{"formula": "isolated Ti atom adsorbed at the B-type ledge of Ag(111) (triangular microfacet geometry)", "xc": "PBEsol", "remark": "the adatom is metastable, as it's lower once it enters or rearranges the surface", "step attachment energy at the ascending step edge, relative to the terrace (negative if bound to the step) [eV]": -0.858}
{"formula": "a single Ag adatom at a B step (with a triangular microfacet) of Zn(0001)", "xc": "RPBE", "step attachment energy at the ascending step edge, relative to the terrace (negative if bound to the step) [eV]": -0.653}
{"formula": "Au adatom at a close-packed Al(100) step", "xc": "PBEsol", "step attachment energy at the ascending step edge, relative to the terrace (negative if bound to the step) [eV]": -0.209}
{"formula": "isolated Cu atom adsorbed at the B-type ledge of Mg(0001) (triangular microfacet geometry)", "xc": "r2SCAN+rVV10", "remark": "the adatom is metastable, as it's lower once it enters or rearranges the surface", "step attachment energy at the ascending step edge, relative to the terrace (negative if bound to the step) [eV]": -0.802}